{"formula": "tetragonal CsAuI₃", "case": "under biaxial strain of +2.4% in the (100) plane, other dimensions fixed", "xc": "HSE06@PBE", "calculated minimum direct energy gap [eV]": 1.363, "experimental value": "unstrained CsAuI3 (I4/mmm): band gap = 1.31 eV"}